Computed values

Q: What does PBEsol on r2SCAN+rVV10 geometries give for rutile TiO<sub>2</sub> ((110) film strained 25% of the way to the lattice of RuO2, space group Cmmm, the ideal rutile cell's axes a ≤ b) (remark: not checked against measurements; its symmetry isn't settled)?
A: The mean Born effective charge of Ti along a is 6.39 e, the mean Born effective charge of Ti along b is 6.39 e, the mean Born effective charge of Ti along c is 7.63 e, the mean Born effective charge of O along a is -3.19 e, the mean Born effective charge of O along b is -3.19 e and the mean Born effective charge of O along c is -3.81 e.

Q: What does DFT (LDA) give for monoclinic (P21/c) HfO2 with Cd on 9.38% of the cation sites and compensating vacancies on 4.69% of the O sites (stress-free, one quasi-random Hf29Cd3O61 cell)?
A: The mean static permittivity (at fixed strain) is 17.5, the lowest principal static permittivity (at fixed strain) is 15.1, the middle principal static permittivity (at fixed strain) is 18.1 and the highest principal static permittivity (at fixed strain) is 19.4.

Task: estimate the ωB97M-V//ωB97X-D3(BJ) result for removal of a neutral PF<sub>3</sub> fragment from Ru(PF<sub>3</sub>)<sub>3</sub>⁺ in vacuum to leave Ru(PF<sub>3</sub>)<sub>2</sub>⁺ (remark: not checked against measurements).
Answer: dissociation energy at 0 K 1.43 eV

Q: What does transition-state theory on rev-vdW-DF2//r2SCAN+rVV10 give for the reaction Hf(OtBu)4 → Hf(OtBu)3* + OtBu* (Hf(OtBu)4 = tetrakis(tert-butoxo)hafnium) at a full inhibitor layer of (dimethylamino)trimethylsilane (bound by SiMe3(NMe2) → SiC5H14N* + ½ H2; 2.0 per nm²) on pristine W(110) (1.48 nm² cell, gas at 10 Pa) (remark: not checked against measurements; from a constrained structure, not a true saddle; the final products' energy is unknown; the inhibitors move aside, over an unknown barrier; with estimated vibrations)?
A: The log10 of the net rate per site in s⁻¹, ignoring competing reactions (150 °C) is -47.0, the log10 of the net rate per site in s⁻¹, ignoring competing reactions (250 °C) is -39.4 and the log10 of the net rate per site in s⁻¹, ignoring competing reactions (350 °C) is -34.2.

Task: estimate the rev-vdW-DF2 result for the (110) facet of CoAl, Al/Co-terminated, with adsorbed CH<sub>3</sub>C (0.91 nm² cell) (remark: a forced packing, past saturation).
Answer: work function (9.9 per nm²) 3.31 eV and mean Bader charge per adsorbate (9.9 per nm²) -0.92 e

Task: estimate the HSE06 ΔSCF on r2SCAN+rVV10 geometries result for an N atom (in C4H12NSi; bonded to 2 C and Si, and to Zr of the surface) of the adsorbed product of the step O-H* + SiH2(NEt2)2 → O-SiH2(NEt2)* + HNEt2 on hydroxylated m-ZrO<sub>2</sub>(-111) at a bridging OH coverage of 4.5 nm⁻² (coverage 0.75 per nm²) (remark: not checked against measurements; the product may have lower forms).
Answer: core-level N 1s binding-energy shift (relative to N bonded to 2 C and Si in gaseous SiH2(NEt2)2) 0.05 eV

Q: What does ωB97M-V//PBE0-D3(BJ) give for the gas-phase reaction SnH2(thf) → SnH2 + THF (thf: tetrahydrofuran) (remark: not checked against measurements)?
A: The bond dissociation enthalpy at 298 K is 70.6 kJ/mol, the Gibbs energy of reaction at 298 K and 1 bar is 32 kJ/mol, the Gibbs energy of reaction at 500 K and 1 bar is 4 kJ/mol and the Gibbs energy of reaction at 700 K and 1 bar is -23 kJ/mol.

Task: estimate the DFT-PBEsol result for pseudomorphic Au on Hf(0001) (remark: the same calculation in r2SCAN+rVV10 missed its lab check on wetting).
Answer: energy per atom to add monolayer 1 from the unstrained bulk metal (negative if it wets) -0.91 eV, energy per atom to add monolayer 2 from the unstrained bulk metal 0.10 eV, energy per atom to add monolayer 3 from the unstrained bulk metal 0.22 eV, change in surface energy from the first monolayer, against the bulk metal -1.68 J/m², binding energy per atom of the first monolayer against free atoms (positive if bound) 4.64 eV and energy per atom to bury the first monolayer under the substrate's top layer 0.57 eV